bare, unpassivated (100) TiN, surface Ti atom (bonded to 5 N, and to C of the adsorbate; level with the adsorbate-free surface's top heavy atom) beside intact adsorbed acetylacetone (enol), adsorbed at an areal density of 0.86/nm² / PBEsol ΔSCF on r2SCAN+rVV10 geometries (remark: its lab check passed, but had no case like this) / core-level Ti 2p3/2 binding-energy shift (relative to the substrate's own line): 0.11 eV
bare (001) surface of C54-TiSi2, surface Ti atom (bonded to 8 Si, and to Br of the adsorbate; 0.1 Å above the adsorbate-free surface's top heavy atom) beside reacted HBr (split into Br (on Ti) and H (on Si and Ti)), adsorbed at an areal density of 0.64/nm² / PBEsol ΔSCF on r2SCAN+rVV10 geometries (remark: its lab check passed, but had no case like this; the thin slab distorts; the surface is metastable, as it has a lower form; other products may be lower) / core-level Ti 2p3/2 binding-energy shift (relative to the substrate's own line): 0.80 eV
bare anatase TiO2(101), surface Ti atom (bonded to 5 O, and to Cl of the adsorbate; 0.7 Å below the adsorbate-free surface's top heavy atom) beside intact adsorbed MoO2Cl2, coverage 0.86 per nm² / r2SCAN ΔSCF on r2SCAN+rVV10 geometries (remark: its lab check passed, but had no case like this; partly dissociated, with a bond stretched by over 18%; less sure for a transition metal in a compound) / core-level Ti 2p3/2 binding-energy shift (relative to the substrate's own line): 0.15 eV / initial-state part of the Ti 2p3/2 shift (relative to the substrate's own line): 0.19 eV / final-state (screening) part of the Ti 2p3/2 shift (relative to the substrate's own line): -0.04 eV